DFT results

Nb6Cr (space group C2/m) (+0.5% uniaxial strain along [100]) was studied in optB86b-vdW, where its density of states within about 0.2 eV of the Fermi level equals 1.286 states/eV per atom. Zr2AgAl (space group I4/mmm) was studied in HSE12s, where its density of states within about 0.2 eV of the Fermi level equals 0.702 states/eV per atom and its mean Fermi velocity equals 4.440 10⁵ m/s. Within GAM, Ba2YZrO6 (space group C2/m) is found to have a density of states within about 0.2 eV of the Fermi level of 1.022 states/eV per atom. ordered W0.375Mo0.625 (space group P4/mmm) was studied in r2SCAN-L (remark: doubtful), where its density of states within about 0.2 eV of the Fermi level equals 0.482 states/eV per atom.